Simulation summary

| crystal | symmetry | theory | share of the lattice thermal conductivity that is tunnelling between modes at 300 K by the Boltzmann equation in r2SCAN [%] | ratio of the lattice thermal conductivity in r2SCAN at 300 K in the best direction to that in the worst | lattice thermal conductivity in r2SCAN at 300 K in the worst direction [W/(m K)] | mean width of the phonons, as a share of their frequency, in r2SCAN at 300 K [%] | mean lattice thermal conductivity at 300 K by the Boltzmann equation in r2SCAN [W/(m K)] |
|---|---|---|---|---|---|---|---|
| SnCd2GeP4 | I-4 | Boltzmann equation in r2SCAN | 0.38 | 1.08 | 12.96 | 0.6 | 13.63 |